Computed values

a near-interface oxygen interstitial in SiO2/4H-SiC(1-100) (1.8 Å into 4H-SiC from interface 2, bonded to 1 C + 1 Si at charge +2 and to 3 Si at charge -2) was studied in HISS (remark: one site in one model; one charge is only metastable; includes a wider rearrangement of the stack; the defect moves or rebonds away from this site; the same calculation in HSE06 missed its lab check), where its transition level above valence band of 4H-SiC (+2/0) equals -0.27 eV, its transition level above valence band of 4H-SiC (+1/0) equals -0.09 eV, its transition level above valence band of 4H-SiC (0/-1) equals 5.49 eV and its transition level above valence band of 4H-SiC (0/-2) equals 3.99 eV.